First-principles data

1. Li3CuTe2 (#72): r2SCAN with spin–orbit coupling valence-band split-off energy 0.59 eV, hole-band spin splitting 0.00 meV, linear spin-splitting coefficient for holes 0.00 eV Å, conduction-band spin splitting 0.00 meV, CB spin-splitting coefficient α 0.00 eV Å
2. LaTeF (#129): r2SCAN with spin–orbit coupling valence-band split-off energy 0.83 eV, hole-band spin splitting 0.00 meV, linear spin-splitting coefficient for holes 0.00 eV Å, conduction-band spin splitting 0.00 meV, CB spin-splitting coefficient α 0.00 eV Å
3. CaLaBiTe (#160): r2SCAN with spin–orbit coupling valence-band split-off energy 1.50 eV, hole-band spin splitting 0.00 meV, conduction-band spin splitting 20 meV, CB spin-splitting coefficient α 0.55 eV Å
4. Ca4AsNTe (Cmcm): r2SCAN with spin–orbit coupling valence-band split-off energy 0.21 eV, hole-band spin splitting 0.00 meV, linear spin-splitting coefficient for holes 0.00 eV Å, conduction-band spin splitting 0.00 meV, CB spin-splitting coefficient α 0.00 eV Å
5. Cs2Zn3Se4 (#72): r2SCAN with spin–orbit coupling valence-band split-off energy 0.38 eV, hole-band spin splitting 0.00 meV, linear spin-splitting coefficient for holes 0.00 eV Å, conduction-band spin splitting 0.00 meV, CB spin-splitting coefficient α 0.00 eV Å
6. Ag2CuTaTe4 (#111): r2SCAN with spin–orbit coupling valence-band split-off energy 0.29 eV, hole-band spin splitting 0.00 meV, linear spin-splitting coefficient for holes 0.22 eV Å, conduction-band spin splitting 75 meV, CB spin-splitting coefficient α 0.58 eV Å
7. cubic double perovskite Cs2KInCl6: r2SCAN with spin–orbit coupling valence-band split-off energy 0.065 eV, hole-band spin splitting 0.00 meV, linear spin-splitting coefficient for holes 0.00 eV Å, conduction-band spin splitting 0.00 meV, CB spin-splitting coefficient α 0.00 eV Å
8. K3VTe4 (#217): r2SCAN with spin–orbit coupling valence-band split-off energy 0.42 eV, hole-band spin splitting 1 meV, conduction-band spin splitting 1 meV
9. Ge7Si25 (#1): r2SCAN with spin–orbit coupling valence-band split-off energy 0.10 eV, hole-band spin splitting 0.00 meV, conduction-band spin splitting 0.00 meV
10. TiRuTe (#216): r2SCAN with spin–orbit coupling valence-band split-off energy 0.15 eV, hole-band spin splitting 0.00 meV, conduction-band spin splitting 0.00 meV
11. Ti2Pd2SnGe (#6): r2SCAN with spin–orbit coupling valence-band split-off energy 0.11 eV, hole-band spin splitting 0.00 meV, conduction-band spin splitting 3 meV
12. Hf2Ni2GaSb (I-42d): r2SCAN with spin–orbit coupling valence-band split-off energy 0.10 eV, hole-band spin splitting 0.00 meV, linear spin-splitting coefficient for holes 0.07 eV Å, conduction-band spin splitting 0.00 meV
13. LiBe2AlS4 (#121): r2SCAN with spin–orbit coupling valence-band split-off energy 0.086 eV, hole-band spin splitting 0.00 meV, conduction-band spin splitting 0.00 meV
14. Fr2AgIrF6 (Fm-3m): r2SCAN with spin–orbit coupling valence-band split-off energy 0.67 eV, hole-band spin splitting 0.00 meV, linear spin-splitting coefficient for holes 0.00 eV Å, conduction-band spin splitting 0.00 meV, CB spin-splitting coefficient α 0.00 eV Å
15. Sr5TeSe4 (I4/m): r2SCAN with spin–orbit coupling valence-band split-off energy 0.53 eV, hole-band spin splitting 0.00 meV, linear spin-splitting coefficient for holes 0.00 eV Å, conduction-band spin splitting 0.00 meV, CB spin-splitting coefficient α 0.00 eV Å
16. half-Heusler TiPtSn: r2SCAN with spin–orbit coupling valence-band split-off energy 0.45 eV, hole-band spin splitting 0.00 meV, conduction-band spin splitting 0.00 meV
17. CaCd2As2 (#164): r2SCAN with spin–orbit coupling valence-band split-off energy 0.27 eV, hole-band spin splitting 0.00 meV, linear spin-splitting coefficient for holes 0.00 eV Å, conduction-band spin splitting 0.00 meV, CB spin-splitting coefficient α 0.00 eV Å
18. Rb2KAlF6 (Fm-3m): r2SCAN with spin–orbit coupling valence-band split-off energy 0.032 eV, hole-band spin splitting 0.00 meV, linear spin-splitting coefficient for holes 0.00 eV Å, conduction-band spin splitting 0.00 meV, CB spin-splitting coefficient α 0.00 eV Å
19. Ba3AsCl3 (#221): r2SCAN with spin–orbit coupling valence-band split-off energy 0.13 eV, hole-band spin splitting 0.00 meV, linear spin-splitting coefficient for holes 0.00 eV Å, conduction-band spin-orbit splitting Δ_SO 0.002 eV, conduction-band spin splitting 0.00 meV
20. Sr8As5Cl (#82): r2SCAN with spin–orbit coupling valence-band split-off energy 0.21 eV, hole-band spin splitting 0.00 meV, conduction-band spin splitting 0.00 meV
21. MgGa2TeSe3 (#1): r2SCAN with spin–orbit coupling valence-band split-off energy 0.51 eV, hole-band spin splitting 10 meV, linear spin-splitting coefficient for holes 0.19 eV Å, conduction-band spin splitting 0.00 meV, CB spin-splitting coefficient α 0.19 eV Å
22. antiperovskite Ca3BiN: r2SCAN with spin–orbit coupling valence-band split-off energy 0.87 eV, hole-band spin splitting 0.00 meV, linear spin-splitting coefficient for holes 0.00 eV Å, conduction-band spin splitting 0.00 meV, CB spin-splitting coefficient α 0.00 eV Å
23. CaZn3Sn4O12 (Im-3): r2SCAN with spin–orbit coupling valence-band split-off energy 0.002 eV, hole-band spin splitting 0.00 meV, linear spin-splitting coefficient for holes 0.00 eV Å, conduction-band spin splitting 0.00 meV, CB spin-splitting coefficient α 0.00 eV Å
24. Cd3Se2S (#9): r2SCAN with spin–orbit coupling valence-band split-off energy 0.26 eV, hole-band spin splitting 0.00 meV, conduction-band spin splitting 0.00 meV
25. Sr5SeS4 (C2/m): r2SCAN with spin–orbit coupling valence-band split-off energy 0.19 eV, hole-band spin splitting 0.00 meV, linear spin-splitting coefficient for holes 0.00 eV Å, conduction-band spin splitting 0.00 meV, CB spin-splitting coefficient α 0.00 eV Å
26. K2NaIrO6 (#225): r2SCAN with spin–orbit coupling valence-band split-off energy 0.019 eV, hole-band spin splitting 0.00 meV, linear spin-splitting coefficient for holes 0.00 eV Å, conduction-band spin splitting 0.00 meV, CB spin-splitting coefficient α 0.00 eV Å
27. CsCd4As3 (P4/mmm): r2SCAN with spin–orbit coupling valence-band split-off energy 0.27 eV, hole-band spin splitting 0.00 meV, linear spin-splitting coefficient for holes 0.00 eV Å, conduction-band spin splitting 0.00 meV, CB spin-splitting coefficient α 0.00 eV Å
28. BaCd2P2 (P-3m1): r2SCAN with spin–orbit coupling valence-band split-off energy 0.066 eV, hole-band spin splitting 0.00 meV, linear spin-splitting coefficient for holes 0.00 eV Å, conduction-band spin splitting 0.00 meV, CB spin-splitting coefficient α 0.00 eV Å
29. CuCo4GaSe8 (#216): r2SCAN with spin–orbit coupling valence-band split-off energy 0.39 eV, hole-band spin splitting 0.00 meV, conduction-band spin splitting 0.00 meV
30. MgCdSi2As4 (#82): r2SCAN with spin–orbit coupling valence-band split-off energy 0.29 eV, hole-band spin splitting 5 meV, linear spin-splitting coefficient for holes 0.21 eV Å, conduction-band spin splitting 0.00 meV
31. BaYAgSe3 (#63): r2SCAN with spin–orbit coupling valence-band split-off energy 0.31 eV, hole-band spin splitting 0.00 meV, linear spin-splitting coefficient for holes 0.00 eV Å, conduction-band spin splitting 0.00 meV, CB spin-splitting coefficient α 0.00 eV Å
32. Mg3CdTe4 (#215): r2SCAN with spin–orbit coupling valence-band split-off energy 0.82 eV, hole-band spin splitting 0.00 meV, conduction-band spin splitting 0.00 meV